First-principles data

1. cubic Ag₂O (Pn3̄m, No. 224), (111) slab, 8.3 Å thick: PBE surface energy 0.48 J/m2
2. CsAsF6 (R-3), (11-20) surface, 3.7 Å film: r²SCAN surface energy 0.11 J/m2
3. L11 NiCu, (101̄0) slab, 4.3 Å thick: PBEsol surface energy 2.32 J/m2
4. zircon-type YAsO4 (I41/amd), (110) surface, 5.0 Å film: MS2 (remark: doubtful: it includes the strain energy of another functional's geometry) surface energy 0.89 J/m2
5. Y₂Hf₂O₇ (C2/m, No. 12), (010) slab, 4.7 Å thick: PBEsol surface energy 1.34 J/m2
6. Ga3NAs2 (P3m1), (11-20) surface, 5.6 Å film: PBE surface energy 0.41 J/m2
7. ordered Sn₀.₅Si₀.₅ (I4̄m2, No. 119), (100) slab, 13.4 Å thick: RPBE (remark: doubtful: it includes the strain energy of another functional's geometry) surface energy 0.54 J/m2
8. CoPt₂Ni₂ (Imm2, No. 44), (010) slab, 3.6 Å thick: PBEsol surface energy 2.37 J/m2
9. Ni₂Cu₅ (C2/m, No. 12), (100) slab, 8.2 Å thick: r²SCAN surface energy 1.97 J/m2
10. WMoSi4 (I41/amd), (001) surface, 11.7 Å film: MACE-MPA-0 (machine-learned potential) surface energy 2.25 J/m2
11. wurtzite AlN (P6₃mc, No. 186), (101̄0) slab, 10.8 Å thick: PBE+D3(BJ) (remark: doubtful: it includes the strain energy of another functional's geometry) surface energy 2.53 J/m2
12. FeCoSi4 (R-3m), (11-20) surface, 3.8 Å film: PBE (remark: doubtful) surface energy 1.53 J/m2